Task: estimate the r2SCAN+U result for KAgFeF6 (space group I-4).
Answer: shear modulus μ 21 GPa and Young's modulus E 55 GPa